Task: estimate the LDA result for neutral interstitial B (Bᵢ) in Ge₂W (#139) (27-atom cell).
Answer: density of states within about 0.4 eV of the Fermi level 0.276 states/eV per atom

Q: What does GGA-PBE give for the (110) surface of Sc4AlN5 (I4/mmm) (8.8 Å film)?
A: The electron affinity is 3.0 eV.

Task: estimate the RPBE result for Al₃Ga₂N₆Sc(010) surface (#12) (4.5 Å film).
Answer: work function 4.5 eV

Q: What does WC give for C₆Mo₃Nb₂Zr (#10) (remark: doubtful: it includes the strain energy of another functional's geometry)?
A: The formation energy is -0.3 eV/atom.

Experiment gives undoped Si (diamond, Fd-3m) a band gap of 1.11 eV (298 K).
Task: estimate the HSE06 result for a neutral Si vacancy (site 2 of 2) in Si (Cmcm) (under +1% of biaxial strain in the (11-20) plane, 32-atom cell).
Answer: theoretical widest gap near the Fermi level 1.217 eV and theoretical gap between filled and empty levels 1.217 eV

Task: estimate the GGA-PBE result for CGe₃Si₆(010) surface (#8) (7.5 Å film).
Answer: ionization energy 4.7 eV

Task: estimate the r2SCAN+D4 result for Al3B5N8 (Cm).
Answer: theoretical widest gap near the Fermi level 3.700 eV and theoretical gap between filled and empty levels 3.700 eV

Q: What does r2SCAN+SOC give for B₄MoV (#47)?
A: The density of states within about 0.4 eV of the Fermi level is 0.424 states/eV per atom.